Task: estimate the DFT (r2SCAN) result for SnPbNa2Cl6 in R3, rhombohedral (remark: without LO-TO splitting).
Answer: highest zone-center phonon frequency 232 cm-1